First-principles data

| formula | case | theory | remark | reaction threshold energy from thermochemistry at 0 K [eV] |
|---|---|---|---|---|
| gas-phase dissociative ionization e⁻ + AlCl(NMe2)2 → AlCl(NMe2) + NMe2⁺ + 2 e⁻ | - | ωB97M-V//ωB97X-D3(BJ) | not checked against measurements; a ground state's spin is unsure; the ion is taken intact, though it has a lower isomer | 12.80 |
| gas-phase ion-pair formation e⁻ + ZnCl(dmae) → Zn(dmae)⁺ + Cl⁻ + e⁻ | dmae: 2-dimethylaminoethoxo | B2GP-PLYP-D3(BJ)//ωB97X-D3(BJ) | not checked against measurements | 7.69 |
| gas-phase electron–NbOCl$_3$ collision process yielding the NbCl$_3$⁺ fragment ion, a neutral O atom and 2 free electrons | - | B2GP-PLYP-D3(BJ)//ωB97X-D3(BJ) | not checked against measurements | 15.66 |
| the gas-phase ion-pair formation e⁻ + ZnMe(SiH3) → ZnMe⁺ + SiH3⁻ + e⁻ | - | B2GP-PLYP-D3(BJ)//ωB97X-D3(BJ) | not checked against measurements | 8.91 |
| the gas-phase dissociative ionization e⁻ + ZrCl(OEt) → ZrCl⁺ + OEt + 2 e⁻ | - | B2GP-PLYP-D3(BJ)//ωB97X-D3(BJ) | not checked against measurements; a ground state's spin is unsure; a structure keeps a stray imaginary mode | 11.86 |
| gas-phase dissociative electron attachment e⁻ + nBu → CH3CH2CH2CH⁻ + H | parent molecule: butyl radical | ωB97M-V//ωB97X-D3(BJ) | not checked against measurements | 4.01 |
| gas-phase dissociative ionization e⁻ + SeMe(SH) → SeMe + SH⁺ + 2 e⁻ | - | CCSD(T)//ωB97X-D3(BJ) | not checked against measurements | 12.71 |
| the gas-phase ion-pair formation e⁻ + SnCl4(PH3) → SnCl3(PH3)⁺ + Cl⁻ + e⁻ | - | r²SCAN-D4//ωB97X-D3(BJ) | not checked against measurements | 6.85 |
| the gas-phase ion-pair formation e⁻ + ZrCl2(OMe) → ZrCl2⁻ + OCH3⁺ (rearranged) + e⁻ | - | ωB97M-V//ωB97X-D3(BJ) | not checked against measurements | 10.85 |
| the gas-phase dissociative ionization e⁻ + HfF2(NH3) → HfF(NH3) + F⁺ + 2 e⁻ | - | PBE0-D3(BJ)//ωB97X-D3(BJ) | not checked against measurements; the spin-orbit correction may lower a closed shell slightly too much | 24.00 |
| gas-phase dissociative ionization e⁻ + TiCl(NMe2) → TiCl⁺ + NMe2 + 2 e⁻ | - | r²SCAN-D4//ωB97X-D3(BJ) | not checked against measurements | 10.68 |
| the gas-phase dissociative ionization e⁻ + Ru(CO)2(PF3) → Ru(CO)2 + PF3⁺ + 2 e⁻ | - | r²SCAN-D4//ωB97X-D3(BJ) | not checked against measurements | 12.76 |
| ion-pair production in the gas phase (e + GaH(NH$_2$)$_2$ → GaH(NH$_2$)⁺ + NH$_2$⁻ + e) | - | ωB97M-V//ωB97X-D3(BJ) | not checked against measurements | 9.95 |
| the gas-phase dissociative ionization e⁻ + ZnMeBr → ZnMe⁺ + Br + 2 e⁻ | - | B2GP-PLYP-D3(BJ)//ωB97X-D3(BJ) | not checked against measurements | 11.32 |
| the gas-phase dissociative ionization e⁻ + SbBr3 → SbBr2⁺ + Br + 2 e⁻ | - | B2GP-PLYP-D3(BJ)//ωB97X-D3(BJ) | not checked against measurements | 10.79 |
| gas-phase dissociative electron attachment e⁻ + BMe2(OH) → BMe2 + OH⁻ | - | CCSD(T)//ωB97X-D3(BJ) | not checked against measurements | 4.62 |
| gas-phase dissociative electron attachment e⁻ + SiCl3(NHMe) → SiCl3 + NHMe⁻ | - | ωB97M-V//ωB97X-D3(BJ) | not checked against measurements | 4.11 |
| gas-phase DEA reaction CH$_2$SiH$_3$ + e⁻ → SiH$_2$CH$_2$ + H⁻ | parent molecule: silylmethyl radical | PBE0-D3(BJ)//ωB97X-D3(BJ) | not checked against measurements | 1.84 |
| gas-phase ion-pair formation e⁻ + Rh(acac)(C2H4)2 → Rh(acac)(C2H4)⁻ + C2H4⁺ + e⁻ | acac: acetylacetonato | r²SCAN-D4//ωB97X-D3(BJ) | not checked against measurements | 11.09 |
| ionizing collision of an electron with a free C$_2$F$_3$ molecule producing C$_2$F$_2$ + F⁺ + 2e | parent molecule: trifluorovinyl radical | CCSD(T)//ωB97X-D3(BJ) | not checked against measurements | 20.44 |
| ionizing collision of an electron with a free YCl$_2$ molecule producing YCl + Cl⁺ + 2e | - | ωB97M-V//ωB97X-D3(BJ) | not checked against measurements | 17.85 |
| gas-phase dissociative ionization e⁻ + InMe2(OH2) → InMe2⁺ + H2O + 2 e⁻ | - | PBE0-D3(BJ)//ωB97X-D3(BJ) | not checked against measurements | 6.08 |
| I⁻ formation from gaseous CHBrI by electron-induced ion-pair dissociation, leaving CHBr⁺ | - | r²SCAN-D4//ωB97X-D3(BJ) | not checked against measurements | 8.46 |
| gas-phase dissociative ionization e⁻ + BCl2(StBu) → BCl2 + StBu⁺ (rearranged) + 2 e⁻ | - | r²SCAN-D4//ωB97X-D3(BJ) | not checked against measurements | 10.43 |
| H⁻ formation from gaseous BH(OH) by electron-induced ion-pair dissociation, leaving B(OH)⁺ | - | ωB97M-V//ωB97X-D3(BJ) | not checked against measurements | 11.19 |
| gas-phase dissociative ionization e⁻ + nOctSH → CH3CH2CH2CH2CH2CH2CH2CH2 + SH⁺ + 2 e⁻ | parent molecule: 1-octanethiol | ωB97M-V//ωB97X-D3(BJ) | not checked against measurements | 13.56 |
| the gas-phase dissociative ionization e⁻ + MoCp → Mo + Cp⁺ + 2 e⁻ | - | ωB97M-V//ωB97X-D3(BJ) | not checked against measurements | 10.69 |
| dissociative electron attachment to gas-phase ZnH(CF$_3$) forming CF$_3$⁻ and ZnH | - | B2GP-PLYP-D3(BJ)//ωB97X-D3(BJ) | not checked against measurements | 1.44 |
| gas-phase DEA reaction WHCl$_4$ + e⁻ → WCl$_4$ + H⁻ | - | PBE0-D3(BJ)//ωB97X-D3(BJ) | not checked against measurements | 1.25 |
| gas-phase dissociative ionization e⁻ + ZnMe(NEtMe) → ZnMe + NEtMe⁺ (rearranged) + 2 e⁻ | - | PBE0-D3(BJ)//ωB97X-D3(BJ) | not checked against measurements | 8.12 |
| gas-phase ion-pair formation e⁻ + EtCpH → EtCp⁺ + H⁻ + e⁻ | parent molecule: 1-ethylcyclopentadiene | CCSD(T)//ωB97X-D3(BJ) | not checked against measurements; a ground state's spin is unsure | 10.75 |
| gas-phase dissociative electron attachment e⁻ + Ge(OH)(Me-amd) → Ge(Me-amd) + OH⁻ | Me-amd: N,N'-dimethylacetamidinato | PBE0-D3(BJ)//ωB97X-D3(BJ) | not checked against measurements | 2.40 |